DFT results

crystal  space group  case  functional  remark  ⁵⁵Mn isotropic hyperfine coupling constant [MHz]  uniaxial hyperfine parameter b of manganese-55 (defined by A∥ = a + 2b) [MHz]
wurtzite GaN  P63mc  Mn on Ga's site, charge -1, spin 5/2, about C3v symmetry, nucleus: Mn with 4 N at 2.07 to 2.08 Å, part of the defect and with the most spin  r2SCAN on HSE06 geometries  transition-metal guests' couplings missed their lab check; the orbital term is left out, and may be large  -74.9  0.23